Crystal & System & Method & Remark & Result \\
\hline
a free-standing (111) film of 6 cation layers cut from polar orthorhombic (Pca21) Hf0.5Zr0.5O2 & polar axis c, Hf and Zr in alternate planes, 1×2 cell, with 2 × (OH⁻ added on the positive face and H⁺ added on the negative face) per 91 Å² cell & r2SCAN+rVV10 & not checked against measurements & interlayer relaxation between cation layers 1 and 2 relative to the bulk (numbered from the positive polar surface) 0.4 %; interlayer relaxation between cation layers 2 and 3 relative to the bulk (numbered from the positive polar surface) -0.2 %; interlayer relaxation between cation layers 3 and 4 relative to the bulk (numbered from the positive polar surface) -0.1 %; interlayer relaxation between cation layers 4 and 5 relative to the bulk (numbered from the positive polar surface) 0.1 %; interlayer relaxation between cation layers 5 and 6 relative to the bulk (numbered from the positive polar surface) -0.4 % \\
slab model of the orthorhombic Pca21 ZrO2 (101) surface (free-standing, 8 cation layers) & 4 adsorbed H2O per face in a 37 Å² cell, negative face given 1 H⁺ taken from the positive face, polar direction c & r2SCAN+rVV10 & not checked against measurements & interlayer relaxation between cation layers 1 and 2 relative to the bulk (numbered from the positive polar surface) -1.3 %; interlayer relaxation between cation layers 2 and 3 relative to the bulk (numbered from the positive polar surface) 0.2 %; interlayer relaxation between cation layers 3 and 4 relative to the bulk (numbered from the positive polar surface) -0.1 %; interlayer relaxation between cation layers 4 and 5 relative to the bulk (numbered from the positive polar surface) 0.2 %; interlayer relaxation between cation layers 5 and 6 relative to the bulk (numbered from the positive polar surface) 0.1 %; interlayer relaxation between cation layers 6 and 7 relative to the bulk (numbered from the positive polar surface) -0.1 % \\
freestanding (112)-oriented tetragonal HfO2 (P42/nmc) thin film with a thickness of 8 cation layers & orientation given for a 3.6 × 3.6 × 5.2 Å bulk cell, top and bottom each with 2 × (O exchanged for 2 F) per 36 Å² & r2SCAN+rVV10 & not checked against measurements; it may have no barrier to the lower form; only metastable & relative change in interlayer spacing from the bulk value for cation layers 1 and 2 (layer 1 at the face with the higher vacuum level) -5.1 %; relative change in interlayer spacing from the bulk value for cation layers 2 and 3 (layer 1 at the face with the higher vacuum level) 5.1 %; relative change in interlayer spacing from the bulk value for cation layers 3 and 4 (layer 1 at the face with the higher vacuum level) -0.5 %; relative change in interlayer spacing from the bulk value for cation layers 4 and 5 (layer 1 at the face with the higher vacuum level) 2.1 %; relative change in interlayer spacing from the bulk value for cation layers 5 and 6 (layer 1 at the face with the higher vacuum level) -0.5 %; relative change in interlayer spacing from the bulk value for cation layers 6 and 7 (layer 1 at the face with the higher vacuum level) 5.8 % \\
free-standing rutile (P42/mnm) TiO2(110) slab with 2 cation layers & unpassivated & r2SCAN+rVV10 & this method missed its lab check & percent change in the distance between cation planes 1 and 2 with respect to the bulk (counting inward from each surface and averaging the two) 1.2 % \\